Calculated properties

DFT-PBEsol run on In4Ga2PAs5 (space group C2), Sn substituting for In (next to 3 As and 1 P), 1 in 12 finished: theoretical electronic gap between occupied and empty levels = 0.000 eV
MACE-MPA-0 (machine-learned potential) run on V3CrFe10 (space group Amm2) finished: atomic volume = 12.1 Å^3/atom
DFT-PBEsol run on MgPb₂SSe₂(112̄0) surface (space group P3m1, No. 156), 10.2 Å thick film finished: specific surface energy = 0.46 J/m2
DD-r2SCANH run on K₂PbCr₂O₈ (space group R3̄m, No. 166), neutral Cr vacancy (V_Cr), 26 atoms/cell finished: theoretical widest gap in the density of states around EF = 4.159 eV, theoretical electronic gap between occupied and empty levels = 4.159 eV
DFT-r2SCAN run on V₄AgTe₈ (space group I4̄m2, No. 119), neutral native vanadium interstitial, 26 atoms/cell finished: max. displacement of host atoms = 0.243 Å
DD-RSH-CAM run on Li₂PbGeS₂Se₂ (space group P2, No. 3) finished: theoretical band gap = 2.77 eV
OFR2 run on Sc₈P₃S₄ (space group C2/m, No. 12), Se incorporated on the P sublattice (Se_P) (site 2 of 2), substitution level 1/6 finished: average DOS within approximately ±0.4 eV of the Fermi level = 0.441 states/eV per atom
PET-OMat-S+D3(BJ) (machine-learned potential) run on Li₈N₂Te (space group I4₁md, No. 109), As incorporated on the Te sublattice (As_Te), substitution level 1/4 finished: substitution energy E_sub = 0.97 eV
PET-OMAD-S (machine-learned potential) run on ZrRhCuIn (space group F-43m) finished: shear modulus (VRH average) = 38.49 GPa, Hill-averaged Young's modulus = 106.3 GPa, c11 = 173.4 GPa, c12 = 136.6 GPa, c44 = 62.72 GPa, Poisson's ratio (Voigt–Reuss–Hill average) = 0.381
DFT-HSE06 run on SrCu₄Ga₄(101) surface (space group I4/m, No. 87), 7.9 Å thick film finished: theoretical band gap = 0.00 eV
optB88-vdW run on Y8Ge3PS4 (space group R-3m), neutral Y interstitial, 32-atom cell finished: average DOS within approximately ±0.4 eV of the Fermi level = 0.277 states/eV per atom
r2SCAN+SOC run on Ca₃Au₄ (space group R3̄, No. 148) finished: average DOS within approximately ±0.4 eV of the Fermi level = 0.417 states/eV per atom
PET-OMat-S (machine-learned potential) run on TiIr3 (space group P63/mmc), Nb substituting for Ti, 1 in 6 finished: substitution energy E_sub = 0.31 eV
WC run on RuSn2 (space group I4/mcm), Bi substituting for Ru, 25% Bi finished: average DOS within approximately ±0.4 eV of the Fermi level = 0.484 states/eV per atom
DFT-r2SCAN run on SnGe7 (space group P-4m2), neutral Sn-on-Ge antisite (site 1 of 4), 32-atom cell finished: average outward displacement of the defect's nearest neighbors = 0.123 Å, max. displacement of host atoms = 0.137 Å
DFT-r2SCAN run on Sc₈Ir₂Cu₃AuIn₂ (space group Pm, No. 6) finished: average DOS within approximately ±0.4 eV of the Fermi level = 0.580 states/eV per atom, Sc₄IrCu₂In–Sc₄IrAu₂In mixing energy (R3̄m endmembers as reference) = 0.728 meV per atom